SnSiC3 (R-3m, rhombohedral), lattice parameters set to GeSiC3 values by rVV10 (remark: without LO-TO splitting) -> highest-frequency Γ mode without LO–TO splitting 1270 cm-1
Cs2ThBr2I4 (C2/m, monoclinic) by r2SCAN (remark: without LO-TO splitting) -> highest-frequency Γ mode without LO–TO splitting 188 cm-1
Bi3SbS3Te3 (Pm), -1.6% uniaxial strain along [010] by SevenNet-0+D3(BJ) (machine-learned potential) (remark: without LO-TO splitting) -> highest-frequency Γ mode without LO–TO splitting 214 cm-1
SrIn2P2 (R-3m), on the lattice of CaIn2P2 by r2SCAN (remark: without LO-TO splitting) -> highest-frequency Γ mode without LO–TO splitting 295 cm-1
Ti4RhPd (P4/mmm), -3% biaxial strain in the (001) plane, other dimensions held by PET-OMat-S (machine-learned potential) (remark: without LO-TO splitting) -> highest-frequency Γ mode without LO–TO splitting 349 cm-1
K2VI3F (Immm) by HSE06 (remark: without LO-TO splitting) -> highest-frequency Γ mode without LO–TO splitting 321 cm-1
MgAl2SnO6 (R3) by r2SCAN (remark: without LO-TO splitting) -> highest-frequency Γ mode without LO–TO splitting 712 cm-1
Bi2CrAlO6 (R3) by HSE06 (remark: without LO-TO splitting) -> highest-frequency Γ mode without LO–TO splitting 735 cm-1
HfTi2SnC4 (P3m1, trigonal) by PET-OMat-S (machine-learned potential) (remark: without LO-TO splitting) -> highest-frequency Γ mode without LO–TO splitting 673 cm-1
RhAg3Zn4 (P4/mmm, tetragonal) by SevenNet-l3i5 (machine-learned potential) (remark: without LO-TO splitting) -> highest-frequency Γ mode without LO–TO splitting 192 cm-1
CdGa2GeAs4 (I-42m, tetragonal) by MACE-MPA-0 (machine-learned potential) (remark: without LO-TO splitting) -> highest-frequency Γ mode without LO–TO splitting 238 cm-1
LaPdGaSi (R3m, rhombohedral) by PBEsol (remark: without LO-TO splitting) -> highest-frequency Γ mode without LO–TO splitting 297 cm-1
Co (R-3m, rhombohedral) by PBEsol (remark: without LO-TO splitting) -> highest-frequency Γ mode without LO–TO splitting 287 cm-1
Nb2CuCS2 (P3m1, trigonal) by PBEsol (remark: without LO-TO splitting) -> highest-frequency Γ mode without LO–TO splitting 642 cm-1
Zr3Ti3Ge2Sb (P-62m, hexagonal) by PBEsol (remark: without LO-TO splitting) -> highest-frequency Γ mode without LO–TO splitting 301 cm-1
Sn2Ge2STe3 (R3m), +1.5% biaxial strain in the (0001) plane by r2SCAN (remark: without LO-TO splitting) -> highest-frequency Γ mode without LO–TO splitting 204 cm-1
Ca2N2S (C2/c), -0.8% uniaxial strain along [010] by r2SCAN (remark: doubtful: the differences between the cells may be largely numerical noise or rounding; without LO-TO splitting) -> highest-frequency Γ mode without LO–TO splitting 1584 cm-1
ordered Cd0.125Hg0.125Zn0.75Te (P3m1, trigonal) by PBEsol (remark: without LO-TO splitting) -> highest-frequency Γ mode without LO–TO splitting 198 cm-1
PSCl (P3m1) by HSE06+D3(BJ) (remark: without LO-TO splitting) -> highest-frequency Γ mode without LO–TO splitting 467 cm-1
ordered Ge0.1Sn0.9 (R3m, rhombohedral), +1.5% biaxial strain parallel to (0001) by SevenNet-l3i5 (machine-learned potential) (remark: without LO-TO splitting) -> highest-frequency Γ mode without LO–TO splitting 191 cm-1
MoTi3CN (Amm2) by PET-MAD-S 1.6 (machine-learned potential) (remark: without LO-TO splitting) -> highest-frequency Γ mode without LO–TO splitting 683 cm-1
Rb4SSe (P4/mmm) by r2SCAN (remark: without LO-TO splitting) -> highest-frequency Γ mode without LO–TO splitting 159 cm-1
Al6AsPS4 (C2/m, monoclinic) by r2SCAN (remark: without LO-TO splitting) -> highest-frequency Γ mode without LO–TO splitting 360 cm-1
ordered HgSe0.2Te0.8 (R3m, rhombohedral) by r2SCAN (remark: without LO-TO splitting) -> highest-frequency Γ mode without LO–TO splitting 158 cm-1